Computed values

- Ni<sub>0.125</sub>Cu<sub>0.875</sub>WO<sub>4</sub> (space group P2/c, #13), configurationally random alloy: r2SCAN+U (remark: The cell didn't keep the structure that is given, since it was strained by 6%, so its values are those of a distorted form) volume 11.0 Å³/atom